First-principles data

When InCu₃SrSe₄ in Ama2 is calculated with PBEsol, the volume is 22 Å³ per atom.
We ran PBEsol on ZrSiC₂ in P6₃mc and found that its volume is 13 Å³ per atom.
When W₄Ti in I4/m is calculated with r2SCAN, the volume is 16 Å³ per atom.
When LuBiK2F8 in P4/mmm is calculated with PBEsol, the volume is 15 Å³ per atom.